First-principles data

Crystal	Space group	Method	Remark	DOS within ~0.4 eV of EF [states/eV per atom]	Degree of spin polarisation around EF [%]	Maximum site-projected spin moment [μB]	Mixing energy relative to Zr5IrGa2 and V5IrGa2 in the I4/mmm structure [meV/atom]
orthorhombic Zr2V3IrGa2	Imm2	r2SCAN	doubtful	0.753	0.52	2.394	74.67